binary-encounter-Bethe (BEB) theory on G0W0 levels//ωB97X-D3(BJ) gives gaseous GeCl3(OH) (name: trichloro(hydroxy)germane) (remark: not checked against measurements) a total electron-impact ionization cross section at 15 eV of 1.40 Å², a total electron-impact ionization cross section at 20 eV of 4.81 Å², a total electron-impact ionization cross section at 30 eV of 9.59 Å², a total electron-impact ionization cross section at 50 eV of 13.6 Å², a total electron-impact ionization cross section at 70 eV of 14.4 Å² and a total electron-impact ionization cross section at 100 eV of 13.9 Å². r2SCAN on r2SCAN+rVV10 geometries gives an N atom (bonded to 2 C and Hf, and to Ta of the surface; one of 2 alike) of intact adsorbed HfCp(NMe2)3 on Ta(110) (clean surface) (coverage 0.81 per nm²) (remark: partly dissociated, with a bond stretched by over 18%) a Bader charge of N (ground state) of -1.31 e, a Bader charge of N (with the core hole, counting its charge) of -1.22 e, an adsorbate's gain of Bader electrons with the core hole (which overstates the charge transfer) of 0.65 and a range of the initial-state N 1s shifts over the like atoms (highest less lowest) of 0.18 eV.